First-principles data

compound; space group; system; functional; remark; result; observed
monoclinic As2Br2HfTi; Pm; free-standing 2D crystal, 1-layer slab; DFT-LDA; -; cleavage energy 0.33 J/m2; -
cubic AlMoRu2(110) surface; Fm-3m; 6.4 Å thin film; PET-OMat-S (machine-learned potential); -; E_surf 2.21 J/m2; -
monoclinic O4TiZr; C2/m; -; DFT (PBEsol); -; "unit-cell edge length a 12.71 Å; lattice parameter b 3.867 Å; unit-cell edge length c 6.769 Å; ρ 4.239 g cm⁻³; average nearest-neighbor distance 1.910 Å; conventional-cell β 107.0 °"; O4TiZr (orthorhombic, Pbcn): density 5.15 g/cm³ (theoretical density from unit cell)
orthorhombic MoTaW(010) surface; Amm2; 9.0 Å thin film; vdW-DF-cx; -; workfunction 4.80 eV; -
tetragonal Cd2Rh; P4/mmm; at a (001) biaxial strain of -0.8%; DFT-LDA; -; DOS within ~0.4 eV of E_F 0.368 states/eV per atom; -
alpha-B2Mo(11-20) surface; P6/mmm; 13.6 Å thin film; DFT (PBEsol); -; DOS within ~0.2 eV of E_F 0.525 states/eV per atom; -
trigonal MoS2Se2W; P3m1; neutral point defect Mo(Se) (next to 3 Mo), 24-atom simulation cell, -1.5% equibiaxial strain parallel to (0001); rVV10; -; "mean radial displacement of the defect's first coordination shell (positive outward) -0.020 Å; largest displacement of a host atom 0.045 Å"; -
WSeTe; P63mc; sheet, 1 layer; SevenNet-l3i5 (machine-learned potential); doubtful: it includes the strain energy of another functional's geometry; enthalpy of formation -0.31 eV per atom; -
orthorhombic CNNbW; Pmm2; point defect Zr(W), 1 in every 8, with -4.5% equibiaxial strain parallel to (010) in the ordered crystal's frame; DFT (PBE); -; DOS within ~0.4 eV of E_F 0.195 states/eV per atom; -
cubic AsB; F-43m; neutral point defect V(As), 54-atom supercell; DFT (r2SCAN); doubtful; net magnetic moment of the simulation cell (spin only) 0.926 μB; -
monoclinic Hg3S2Se(010) surface; Cm; 6.3 Å thin film; hybrid DFT (HSE06); -; theoretical smallest direct gap 1.634 eV; -
orthorhombic PbS2Sn; Amm2; free-standing 2D crystal, 2-layer; DFT-LDA; doubtful; VBM depth below vacuum 3.80 eV; -